Computed values

At the SCAN level, ordered Ag2Si0.5Ge0.5Se3 (Cm, #8) (remark: doubtful: it includes the strain energy of another functional's geometry) shows a formation energy from the elements of -0.21 eV/atom.
At the r2SCAN level, Sn4SeTe3 (R-3m) shows a formation energy from the elements of -0.29 eV/atom.
At the LDA level, Ag2 Al2 O3 S1 (Pc, #7) shows a formation energy from the elements of -1.78 eV/atom.
At the PBEsol level, Ag2 B1 Ga1 Te4 (I-4, #82) shows a formation energy from the elements of -0.01 eV/atom.
At the SCAN+rVV10 level, Ag1 S2 Y1 (P3m1, #156) shows a formation energy from the elements of -1.59 eV/atom.
According to LDA, In7PAs5Sb (R3m) (remark: doubtful: it includes the strain energy of another functional's geometry) has a formation energy from the elements of -0.17 eV/atom.
According to LDA, Ca3Ta2O8 (R-3m) (remark: doubtful: it includes the strain energy of another functional's geometry) has a formation energy from the elements of -3.23 eV/atom.
According to r2SCAN, molybdenum diphosphide (C2/m, #12) has a formation energy from the elements of -0.52 eV/atom.